DFT results

F in place of one Ni atom 0.7 Å below the Ni-terminated δ-Ni2Si(100) surface, axes b < a < c, F relaxes off the site by RPBE on rescaled rev-vdW-DF2 geometries (remark: the same calculation in rev-vdW-DF2 missed its lab check on pure metals; the clean slab may be magnetic) → substitution energy (F taken from gaseous HF minus ½ H2, Ni returned to ferromagnetic solid Ni) -0.12 eV
bixbyite In₂O₃ (space group Ia-3, no. 206), Ga-on-In substitution paired with H at an interstitial site, most favourable atomic arrangement for each defect charge by hybrid DFT (HSE06) (remark: not checked against measurements) → change in formation energy at a hydrostatic volume change of -1.5% (charge +1, Fermi level at the valence band top) -68 meV, change in formation energy at a hydrostatic volume change of +1.5% (charge +1, Fermi level at the valence band top) 64 meV, change in formation energy at -2% biaxial strain in the (001) plane in the most favourable orientation (charge +1, Fermi level at the valence band top) -110 meV, change in formation energy at +2% biaxial strain in the (001) plane in the most favourable orientation (charge +1, Fermi level at the valence band top) 74 meV, change in formation energy at -1% strain under uniaxial stress along [110] in the most favourable orientation (charge +1, Fermi level at the valence band top) -35 meV, change in formation energy at +1% strain under uniaxial stress along [110] in the most favourable orientation (charge +1, Fermi level at the valence band top) 0 meV
C11b WSi2(110) / 4 atomic planes of bcc Ta(110) / C11b WSi2(110) junction, stack listed bottom to top, 3:7:3 surface unit cells, maximum strain 1.9%, twist between close-packed rows of successive crystals 6° then 6° by DFT (PBEsol) (remark: the same calculation in r2SCAN missed its lab check; an idealized interface) → work of adhesion (between the Ta and the upper WSi2) 4.77 J/m²
(111)-oriented TiN with O on every N site of the next growth layer and H attached to one of every three such O atoms, C atom (bonded to H and 2 C; one of 5 alike) of intact adsorbed benzaldehyde, adsorbate coverage of 1.08 per nm² by r2SCAN+rVV10 (remark: an idealized termination; a bond of the surface opens) → bond length C-H 1.09 Å, shortest bond length C-C 1.38 Å, longest bond length C-C 1.40 Å, height above the adsorbate-free surface's top heavy atom 3.2 Å